Computed values

r2SCAN with spin–orbit coupling run on CaZn3O4 (space group #38) finished: intrinsic thermopower at 900 K with a scattering rate proportional to the density of states = -900 uV/K
r2SCAN with spin–orbit coupling run on SrYAgTe2Se (space group Cmcm), electrons (remark: The undoped crystal's own electrons and holes change the coefficient by 10 μV/K or more up to 10¹⁸ per cm³ at 900 K, and the second set's often at heavier doping and lower temperature too. Those values hang on the gap, and on giving electrons and holes the same relaxation time. r2SCAN usually makes a gap too narrow. HSE06 gives these bands a gap of 1.37 eV) finished: largest ratio of power factor to scattering time at 600 K with a thermopower of at least 100 μV/K in magnitude = 12 ×10¹⁰ W/(m K² s)